DFT results

r2SCAN meta-GGA run on monoclinic Ca(OH)2·H2O [Pm, no. 6] finished: ρ = 2.20 g/cc, decomposition energy ΔEd (compound minus competing phases) = 32 meV per atom, crystal binding energy relative to isolated atoms = 4.11 eV atom⁻¹
DFT (PBEsol) run on orthorhombic CoSc2Lu [Cmcm, no. 63] finished: formation energy from the elements = -0.19 eV atom⁻¹
r2SCAN meta-GGA run on cubic CuCo2S4 (copper cobalt sulfide) [Fd-3m, no. 227] finished: ρ = 4.91 g/cc, decomposition energy ΔEd (compound minus competing phases) = -41 meV per atom, crystal binding energy relative to isolated atoms = 4.11 eV atom⁻¹, N(EF) = 0.58 per eV per atom; vs lab value: density 4.65 g/cm³ (carrollite (spinel))
r²SCAN+U run on orthorhombic V5Sc2O8 [C222, no. 21] finished: max. atomic moment = 2.15 Bohr magnetons, volume magnetization μ0M = 0.00 T, energy change from FM to the most stable non-FM ordering = -244 meV per magnetic atom
HSE06 hybrid DFT run on orthorhombic AuCsO [Cmcm, no. 63] finished: calculated band gap = 2.74 eV
DFT (PBE) run on cubic Tl3VS4 (thallium vanadium sulfide) [I-43m, no. 217] finished: formation energy from the elements = -0.63 eV atom⁻¹
r²SCAN+U run on tetragonal Ni4Mg2GeO8 [I4/mmm, no. 139] finished: ρ = 5.52 g/cc, decomposition energy ΔEd (compound minus competing phases) = 9 meV per atom
r²SCAN+U run on tetragonal Co3Cs4O8 [P-4, no. 81] finished: volume per atom = 19.8 Å³ per atom
r²SCAN+U run on Mn2(SO4)3 [P212121] finished: ρ = 2.94 g/cc, decomposition energy ΔEd (compound minus competing phases) = 21 meV per atom; vs lab value: Mn2(SO4)3 (phase not stated): density 3.24 g/cm³ (given as specific gravity)
r²SCAN+U run on monoclinic TiCrO3 [C2, no. 5] finished: ρ = 4.77 g/cc, decomposition energy ΔEd (compound minus competing phases) = 32 meV per atom
r²SCAN+rVV10 run on NdIr6B2C [I4/mmm] finished: ρ = 16.44 g/cc, decomposition energy ΔEd (compound minus competing phases) = 115 meV per atom, N(EF) = 0.50 per eV per atom
HSE06 hybrid DFT run on rhombohedral Mn3NiAc4O12 [R-3, no. 148] finished: formation energy from the elements = -2.72 eV atom⁻¹
the learned potential PET-MAD, at its own relaxed structure and not DFT's run on rhombohedral OsMg2LaO6 [R-3, no. 148] finished: V0 (MLIP-relaxed structure) = 13.14 Å³ per atom, ML-potential energy of formation for structures optimised with the same potential = -2.426 eV atom⁻¹, MLIP energy above competing phases (MLIP-relaxed structures) = 149 meV per atom
DFT (PBE) run on trigonal Rh6W5Hf5Mg2 [P-3m1, no. 164] finished: net magnetization = 0.00 μ_B/atom
r²SCAN+U+rVV10 run on Co2FeO3F [C2/m] finished: volume per atom = 10.9 Å³ per atom
r2SCAN meta-GGA run on orthorhombic Ni2Y2Si [Immm, no. 71] finished: ρ = 6.04 g/cc, crystal binding energy relative to isolated atoms = 5.09 eV atom⁻¹, N(EF) = 0.69 per eV per atom
r²SCAN+rVV10 run on tetragonal Cu2RbAs4 [I4/mmm, no. 139] finished: ρ = 5.44 g/cc, decomposition energy ΔEd (compound minus competing phases) = 41 meV per atom, crystal binding energy relative to isolated atoms = 3.24 eV atom⁻¹, N(EF) = 0.18 per eV per atom
r2SCAN meta-GGA run on hexagonal BiAgSr [P6_3/mmc, no. 194] finished: formation energy from the elements = -0.72 eV atom⁻¹
HSE06 hybrid DFT run on orthorhombic Be2BaSi2O7 [Fmm2, no. 42] finished: calculated minimum direct band gap = 7.76 eV
r2SCAN meta-GGA run on monoclinic Zn15Lu4 [C2/m, no. 12] finished: ρ = 8.68 g/cc, crystal binding energy relative to isolated atoms = 2.39 eV atom⁻¹, N(EF) = 0.38 per eV per atom
HSE06 hybrid DFT run on Ag2TeS3 [Cc] finished: calculated band gap = 2.25 eV
r2SCAN meta-GGA run on tetragonal Ag2LaCa2 [P4/mbm, no. 127] finished: formation energy from the elements = -0.22 eV atom⁻¹
rev-vdW-DF2 run on monoclinic AuBiS2 [C2/m, no. 12] finished: volume per atom = 25.1 Å³ per atom
r2SCAN meta-GGA run on hexagonal Fe2WTiB2 [P-62m, no. 189], spin-restricted finished: formation energy from the elements = -0.41 eV atom⁻¹
r²SCAN+U run on SrNiF5 [C2/c] finished: formation energy from the elements = -2.90 eV atom⁻¹
r2SCAN meta-GGA run on rhombohedral SnPd2Na2 [R-3m, no. 166] finished: ρ = 6.15 g/cc, crystal binding energy relative to isolated atoms = 3.07 eV atom⁻¹, N(EF) = 0.381 per eV per atom
r2SCAN meta-GGA run on GdIr3 [Pm-3m] finished: max. atomic moment = 6.97 Bohr magnetons, volume magnetization μ0M = 0.00 T, unsigned degree of spin polarisation at EF = 0.0 %, energy change from FM to the most stable non-FM ordering = -2 meV per magnetic atom
r²SCAN+U run on rhombohedral CrSb3O6 [R3c, no. 161] finished: ρ = 5.24 g/cc, decomposition energy ΔEd (compound minus competing phases) = 171 meV per atom
DFT (PBE) run on defect chalcopyrite ZnGa2Se4 [I-4] finished: formation energy from the elements = -0.65 eV atom⁻¹
r2SCAN meta-GGA run on trigonal Al2ZnPd2 [P-3m1, no. 164] finished: shear elastic modulus = 53 GPa, E-modulus = 140 GPa
DFT (PBE) run on cubic MoScBa2O6 [Fm-3m, no. 225] finished: net magnetization = 0.00 μ_B/atom
r2SCAN meta-GGA run on monoclinic NpFeO4 [P2/c, no. 13] finished: net magnetization = 0.00 μ_B/atom